Calculated properties

r2SCAN+rVV10 with independent particles and HSE06's gap run on Li4SrP2 (R-3m) finished: high-frequency dielectric constant ε_∞ in the independent-particle approximation = 6.76, polarization anisotropy of the absorption onset = 0.01 eV, abs. coeff. (589 nm) = 0.00 per μm
r2SCAN run on La₂Au intermetallic (Cmcm) finished: net magnetization = 0.00 μB/atom